Calculated properties

Q: What does r²SCAN give for a Zn atom (bonded to 3 O; to 4 O without the defect; 2.60 Å from the defect) at an O vacancy (charge +2; the missing O was bonded to 2 Ga and 1 Zn; nearest metals Ga at 2.1 Å, Zn at 2.6 Å, Zn at 3.0 Å, Ga at 3.3 Å and Zn at 3.4 Å) in amorphous Ga-Zn oxide (Ga:Zn = 1:5) (remark: such values missed their lab check; a learned potential made the glass)?
A: The C_Q (e²qQ/h) of ⁶⁷Zn is 49.1 MHz and the asymmetry parameter of the nuclear quadrupole interaction is 0.48.

Q: What does r²SCAN give for a Zn atom (bonded to 4 O; 3.65 Å from the defect) at interstitial H (charge -1; as a hydroxyl; nearest metals Zn at 2.4 Å, Zn at 2.4 Å, Zn at 2.4 Å, Zn at 2.7 Å and Ga at 2.9 Å) in amorphous Ga-Zn-O with Ga:Zn = 1:2 (remark: such values missed their lab check; a learned potential made the glass; it may ionize in a larger cell; metals trap two of the electrons, and in HSE06 such forms are almost never as stable as charge +1; includes a lasting rearrangement of the glass)?
A: The C_Q (e²qQ/h) of ⁶⁷Zn is 30.1 MHz and the asymmetry parameter of the nuclear quadrupole interaction is 0.61.

Task: estimate the r²SCAN result for a Zn atom (bonded to 4 O; 2.91 Å from the defect) at interstitial H (charge +1; as a hydroxyl; nearest metals In at 2.6 Å, In at 2.7 Å, In at 2.7 Å, Zn at 2.9 Å and Ga at 2.9 Å) in a-InGaZnO (In:Ga:Zn = 5:1:6) (remark: such values missed their lab check; a learned potential made the glass; includes a lasting rearrangement of the glass).
Answer: C_Q (e²qQ/h) of ⁶⁷Zn 16.1 MHz and asymmetry parameter of the nuclear quadrupole interaction 0.52

Task: estimate the r2SCAN with semicore states result for a Zn atom (bonded to 5 O at 1.98 to 2.40 Å) in amorphous In-Zn oxide (In:Zn = 2:1) (defect-free, quenched sample 4) (remark: such values missed their lab check; a learned potential made the glass).
Answer: C_Q (e²qQ/h) of ⁶⁷Zn -18.0 MHz

Task: estimate the HSE06 on r2SCAN geometries result for a Zn atom (neighbours O at 1.94, 1.96 and 1.97 Å; H at 1.69 Å; nearest metal Zn at 2.66 Å; 1.69 Å from the defect) at an O vacancy holding two H (charge 0; as two H on metals; the missing O was bonded to 1 In and 3 Zn; nearest metals In at 2.0 Å, Zn at 2.1 Å, Zn at 2.1 Å, Zn at 2.3 Å and In at 3.3 Å) in amorphous In-Zn-O with In:Zn = 1:3 (remark: such values missed their lab check; a learned potential made the glass).
Answer: C_Q (e²qQ/h) of ⁶⁷Zn -13.2 MHz and asymmetry parameter of the nuclear quadrupole interaction 0.66

Task: estimate the r²SCAN result for a Zn atom (bonded to 4 O; 3.99 Å from the defect) at interstitial H (charge -1; as a hydroxyl; nearest metals Zn at 2.2 Å, Zn at 2.3 Å, Zn at 2.4 Å, Zn at 2.4 Å and Zn at 2.5 Å) in amorphous In-Zn-O with In:Zn = 1:5 (remark: such values missed their lab check; a learned potential made the glass; metals trap two of the electrons, and in HSE06 such forms are almost never as stable as charge +1; includes a lasting rearrangement of the glass).
Answer: C_Q (e²qQ/h) of ⁶⁷Zn 29.1 MHz and asymmetry parameter of the nuclear quadrupole interaction 0.74

Q: What does HSE06 on r2SCAN geometries give for a Zn atom (bonded to 4 O; 2.40 Å from the defect) at interstitial H (charge +1; as a hydroxyl; nearest metals Zn at 2.4 Å, Zn at 2.4 Å, Zn at 2.5 Å, In at 2.7 Å and Zn at 2.8 Å) in amorphous In-Ga-Zn oxide (In:Ga:Zn = 1:1:2) (remark: such values missed their lab check; a learned potential made the glass; includes a lasting rearrangement of the glass)?
A: The C_Q (e²qQ/h) of ⁶⁷Zn is -20.4 MHz.

Q: What does LAK on r2SCAN geometries give for a Zn atom (bonded to 4 O; 2.27 Å from the defect) at interstitial H (charge +1; as a hydroxyl; nearest metals Zn at 2.3 Å, Ga at 2.3 Å, Zn at 2.8 Å, Ga at 2.9 Å and Ga at 3.0 Å) in a-InGaZnO (In:Ga:Zn = 1:3:2) (remark: such values missed their lab check; a learned potential made the glass; includes a lasting rearrangement of the glass)?
A: The C_Q (e²qQ/h) of ⁶⁷Zn is 13.1 MHz.

Task: estimate the LAK on r2SCAN geometries result for a Zn atom (bonded to 4 O; to 5 O without the defect; 2.59 Å from the defect) at interstitial H (charge -1; as a hydroxyl; nearest metals Zn at 2.5 Å, Zn at 2.6 Å, Zn at 2.7 Å, Zn at 2.8 Å and Zn at 2.9 Å) in amorphous In-Zn-O with In:Zn = 1:2 (remark: such values missed their lab check; a learned potential made the glass; it may ionize in a larger cell; metals trap two of the electrons, and in HSE06 such forms are almost never as stable as charge +1; includes a lasting rearrangement of the glass).
Answer: C_Q (e²qQ/h) of ⁶⁷Zn 22.6 MHz

Task: estimate the LAK on r2SCAN geometries result for a Zn atom (bonded to 4 O; 2.65 Å from the defect) at interstitial H (charge -1; as a hydroxyl; nearest metals Zn at 2.4 Å, Zn at 2.4 Å, Zn at 2.6 Å, Zn at 2.7 Å and Zn at 3.2 Å) in amorphous Ga-Zn-O with Ga:Zn = 1:1 (remark: such values missed their lab check; a learned potential made the glass; metals trap two of the electrons; includes a lasting rearrangement of the glass).
Answer: C_Q (e²qQ/h) of ⁶⁷Zn 20.9 MHz

Task: estimate the HSE06 on r2SCAN geometries result for a Zn atom (bonded to 4 O; 3.61 Å from the defect) (the lower in coupling of 2 such) at an O vacancy holding two H (charge +2; as one H on metal and a hydroxyl; the missing O was bonded to 3 In and 1 Zn; nearest metals In at 2.1 Å, In at 2.2 Å, Zn at 2.7 Å, In at 2.7 Å and Zn at 2.9 Å) in amorphous In-Ga-Zn oxide (In:Ga:Zn = 3:1:1) (remark: such values missed their lab check; a learned potential made the glass).
Answer: C_Q (e²qQ/h) of ⁶⁷Zn -34.0 MHz

Task: estimate the LAK on r2SCAN geometries result for a Zn atom (bonded to 4 O; 3.98 Å from the defect) at interstitial H (charge -1; as a hydroxyl; nearest metals Zn at 2.4 Å, Zn at 2.5 Å, Ga at 2.5 Å, In at 2.8 Å and Ga at 3.0 Å) in a-InGaZnO (In:Ga:Zn = 2:1:3) (remark: such values missed their lab check; a learned potential made the glass; metals trap two of the electrons, and in HSE06 such forms are almost never as stable as charge +1; includes a lasting rearrangement of the glass).
Answer: C_Q (e²qQ/h) of ⁶⁷Zn 30.2 MHz

Q: What does LAK on r2SCAN geometries give for a Zn atom (bonded to 4 O; to 6 O without the defect; 2.45 Å from the defect) at an O vacancy holding one H (charge +1; as H on metal; the missing O was bonded to 2 Ga and 2 Zn; nearest metals Ga at 1.7 Å, Ga at 2.2 Å, Zn at 2.5 Å, Zn at 2.5 Å and Zn at 2.9 Å) in amorphous Ga-Zn-O with Ga:Zn = 2:1 (remark: such values missed their lab check; a learned potential made the glass; the sign means little, as η is near 1)?
A: The C_Q (e²qQ/h) of ⁶⁷Zn is -27.4 MHz.

Q: What does r²SCAN give for a Zn atom (bonded to 4 O and 1 H; to 4 O without the defect; 2.22 Å from the defect) at an O vacancy with one H 4.0 Å away (charge -1; as H on metal; the missing O was bonded to 2 Ga and 2 Zn; the metals nearest to the vacant site are Ga at 1.3 Å, Zn at 1.8 Å, Zn at 2.0 Å, Zn at 3.1 Å and Ga at 3.6 Å) in a-InGaZnO (In:Ga:Zn = 1:3:6) (remark: such values missed their lab check; a learned potential made the glass; metals trap two of the electrons, and in HSE06 such forms are almost never as stable as charge +1; includes a lasting rearrangement of the glass)?
A: The C_Q (e²qQ/h) of ⁶⁷Zn is 21.6 MHz and the asymmetry parameter of the nuclear quadrupole interaction is 0.72.

Q: What does LAK on r2SCAN geometries give for a Zn atom (bonded to 4 O at 1.88 to 2.16 Å) in a-InGaZnO (In:Ga:Zn = 1:4:1) (defect-free quenched configuration #5) (remark: such values missed their lab check; a learned potential made the glass)?
A: The C_Q (e²qQ/h) of ⁶⁷Zn is 29.4 MHz.